DFT results

- ordered CdSnAs0.5P1.5 in C2, No. 5, p-type transport: HSE06 + spin-orbit coupling thermopower S with 1e+18 carriers/cm³ at 600 K 576 uV/K, thermopower S with 1e+19 carriers/cm³ at 600 K 382 uV/K, thermopower S with 1e+20 carriers/cm³ at 600 K 209 uV/K, thermopower S with 1e+21 carriers/cm³ at 600 K 85 uV/K
- KLiZnO2 in C2/m, No. 12: r²SCAN high-frequency edge of the phonon DOS 648 cm-1, highest LO phonon frequency at Γ 648 cm-1, centroid of the phonon DOS 307 cm-1, Debye temperature θ_D from the average phonon frequency 589 K, largest phonon band gap 18 cm-1, zero-point vibrational energy 57.1 meV atom⁻¹